First-principles data

Formula & Space group & Case & expt. & Method & Remark & Result \\
\hline
tetradymite-type Bi2Te2Se & R-3m & - & band gap = 0.3 eV & HSE06 & - & calculated band gap Eg 0.72 eV \\
GaCo8Hf3 & R3m & (0001) facet & - & PET-MAD, on structures that it relaxed and DFT didn't & on the Co side of (0001), next to Co & dissociative adsorption barrier of gas-phase H2O (MLIP, on MLIP-relaxed structures) 0.18 eV; ΔE‡(H2O* dissociation, MLIP//MLIP) 0.55 eV; ETS for H2O dissociation (relaxed and evaluated with an ML potential) 0.18 eV \\
SnMgF6 & R-3 & - & - & r2SCAN+U, scaled to measurement & - & Mn²⁺ emission energy (r2SCAN+U) 2.19 eV \\
Sn3La6O2 & Cmmm & (1 1 0) facet & - & r²SCAN & - & work function 3.49 eV \\
ordered In0.5Ga0.5As0.5P0.5 & R3m & - & - & r²SCAN & - & crystal density 4.97 g/cm3; energy relative to the most stable decomposition products 90 meV per atom; cohesive energy Ec 3.24 eV atom⁻¹ \\
Bi7ScV24O72 & C2 & - & - & r²SCAN & - & formation energy -2.32 eV atom⁻¹ \\
ZnMg2Sc & I4/mmm & - & - & r²SCAN & - & mean E_vac for a set of vacancies 1.27 eV \\
MoO2(NO3)2 & P21/c & - & - & r2SCAN+rVV10 & - & magnetic moment 0.00 Bohr magnetons per atom \\
AlCdBO4 & I-4 & Va_B^{×} & - & r2SCAN+rVV10 & - & change in net magnetic moment per vacancy 1 μ_B \\
InIrBa3 & P2_1/c & - & - & r²SCAN & - & bulk modulus B 13 GPa \\
wurtzite CdTe & P63mc & - & - & r2SCAN+rVV10 & - & equilibrium morphology flatness 1; ⟨γ⟩_Wulff 0.40 J/m2 \\
In2Eu2Ca2N & I4_1/amd & (1 0 0) facet & - & r²SCAN & - & E_surf 0.73 J/m2 \\